r²SCAN gives Mg<sub>3</sub>ZnBi in No. 11 (remark: metallic, and in good metals electrons carry most of the heat) a Pugh's ductility index (B/G) of 2.53, a v<sub>l</sub> of 3.58 km s⁻¹, a transverse wave speed c<sub>T</sub> of 1.82 km s⁻¹, an average sound velocity of 2.04 km s⁻¹, a θ<sub>D</sub> of 214 K and a κ<sub>L</sub>,min of 0.50 W m-1 K-1.
r²SCAN predicts that Ba11In6O3 in I4/mcm (remark: metallic, and in good metals electrons carry most of the heat) has a Pugh's ductility index (B/G) of 1.69, a v<sub>l</sub> of 3.25 km s⁻¹, a transverse wave speed c<sub>T</sub> of 1.87 km s⁻¹, an average sound velocity of 2.08 km s⁻¹, a θ<sub>D</sub> of 192 K and a κ<sub>L</sub>,min of 0.37 W m-1 K-1.
r²SCAN gives LaAu2Al4Ge in P4/nmm (remark: metallic, and in good metals electrons carry most of the heat) a Pugh's ductility index (B/G) of 1.86, a v<sub>l</sub> of 4.89 km s⁻¹, a transverse wave speed c<sub>T</sub> of 2.74 km s⁻¹, an average sound velocity of 3.05 km s⁻¹, a θ<sub>D</sub> of 337 K and a κ<sub>L</sub>,min of 0.80 W m-1 K-1.
r²SCAN predicts that La<sub>2</sub>Ag<sub>2</sub>O<sub>2</sub>TeS in No. 99 has a Pugh's ductility index (B/G) of 2.09, a v<sub>l</sub> of 4.17 km s⁻¹, a transverse wave speed c<sub>T</sub> of 2.25 km s⁻¹, an average sound velocity of 2.52 km s⁻¹, a θ<sub>D</sub> of 273 K and a κ<sub>L</sub>,min of 0.64 W m-1 K-1.